First-principles data

[PBEsol] Ru₂SrGe₂ (Fddd): volume = 20.0 Å³ per atom
[HSE06] FeRuZrSc (F4̄3m) (remark: doubtful): density of states within about 0.4 eV of the Fermi level = 0.417 states/eV per atom
[M06-SX] AuNi₂Sc (P4/mmm) (remark: doubtful): density of states within about 0.4 eV of the Fermi level = 0.175 states/eV per atom
[HSE06] BaPdAgZn, (11-20) film, about 9 Å thick, with Mg for the outermost Ag (remark: doubtful): density of states within about 0.2 eV of the Fermi level = 0.415 states/eV per atom